First-principles data

When MgHf4Te8 (R-3m) is calculated with r²SCAN+rVV10, the states at Fermi level with spin-orbit coupling is 0.39 per eV per atom.

We ran DFT-r2SCAN on the Mn-Pt-Cu compound MnPt₂Cu₃ (Fddd) and found that its states at Fermi level with spin-orbit coupling is 0.35 per eV per atom and its cohesive energy with spin-orbit coupling is 4.47 eV/atom.

When Y₂Rh₅Ge₂Bi (P4/mbm) is calculated with DFT-r2SCAN, the states at Fermi level with spin-orbit coupling is 0.66 per eV per atom.

We ran DFT-r2SCAN on the Ti-Ir-Au compound Ti₂Ir₂Au (P4/mbm) and found that its states at Fermi level with spin-orbit coupling is 0.48 per eV per atom.

When the W-Mn-Ni compound W₂MnNi₉ (P4/mmm) is calculated with DFT-r2SCAN, the states at Fermi level with spin-orbit coupling is 0.83 per eV per atom and the cohesive energy with spin-orbit coupling is 4.98 eV/atom.

We ran DFT-r2SCAN on HfZrAs (P-62m) and found that its states at Fermi level with spin-orbit coupling is 0.62 per eV per atom.

We ran DFT-r2SCAN on ScHf₄NbSi₄ (scandium hafnium niobium silicide) (P4/m) and found that its states at Fermi level with spin-orbit coupling is 0.70 per eV per atom and its cohesive energy with spin-orbit coupling is 6.13 eV/atom.

We ran r²SCAN+rVV10 on PaTe₂I₂ (C2/m) and found that its states at Fermi level with spin-orbit coupling is 0.27 per eV per atom.

We ran DFT-r2SCAN on GdAuIn (P-62m) and found that its states at Fermi level with spin-orbit coupling is 0.36 per eV per atom.

We ran DFT-r2SCAN on CsK₄Hg₃F₁₂ (cesium potassium mercury fluoride) (Im3̄) and found that its states at Fermi level with spin-orbit coupling is 0.75 per eV per atom.

We ran DFT-r2SCAN on Rh₃SnB (rhodium tin boride) (I4/mcm) and found that its states at Fermi level with spin-orbit coupling is 0.27 per eV per atom.

When the W-Ni-Pt compound WNi₄Pt (F4̄3m) is calculated with DFT-r2SCAN, the states at Fermi level with spin-orbit coupling is 0.69 per eV per atom and the cohesive energy with spin-orbit coupling is 5.27 eV/atom.

When MgNi2IrB (P4/mmm) is calculated with DFT-r2SCAN, the states at Fermi level with spin-orbit coupling is 0.11 per eV per atom and the cohesive energy with spin-orbit coupling is 5.01 eV/atom.

When TiNbIr2 (P4/mmm) is calculated with DFT-r2SCAN, the states at Fermi level with spin-orbit coupling is 0.31 per eV per atom and the cohesive energy with spin-orbit coupling is 6.74 eV/atom.

When the Ba-Pt-In compound Ba₅Pt₂In (Immm) is calculated with DFT-r2SCAN, the states at Fermi level with spin-orbit coupling is 0.93 per eV per atom.

When the W-Mo-Co compound WMoCo₆ (P6̄m2) is calculated with DFT-r2SCAN, the states at Fermi level with spin-orbit coupling is 0.66 per eV per atom.